First-principles data

gaseous SbCl5, name: antimony pentachloride
functional: ωB97X-D3(BJ)
Hirshfeld atomic charge of Sb: 0.57 e
minimum Hirshfeld atomic charge q(Cl): -0.15 e
most positive stockholder (Hirshfeld) charge of any Cl atom: -0.09 e

gaseous Sb(SH)3⁺, doublet, cation of: tris(sulfanyl)antimony
functional: ωB97X-D3(BJ)
Hirshfeld atomic charge of Sb: 0.53 e
least positive Hirshfeld charge on one sulfanyl ligand: 0.06 e
most positive Hirshfeld charge on one sulfanyl ligand: 0.21 e
Hirshfeld atomic spin population of antimony: 0.00
lowest Hirshfeld spin population on one sulfanyl ligand: -0.01
highest Hirshfeld spin population on one sulfanyl ligand: 0.52

gaseous SbH2(NEtMe), name: (ethylmethylamido)dihydridoantimony
functional: ωB97X-D3(BJ)
Hirshfeld atomic charge of Sb: 0.27 e
minimum q_Hirshfeld among terminal H ligands of the central Sb atom: -0.08 e
max q_Hirshfeld(terminal H on central Sb): -0.06 e
Hirshfeld partial charge on the ethylmethylamino group: -0.13 e

gaseous SbH3, name: antimony trihydride
functional: ωB97X-D3(BJ)
Hirshfeld atomic charge of Sb: 0.16 e
q_Hirshfeld per H atom: -0.05 e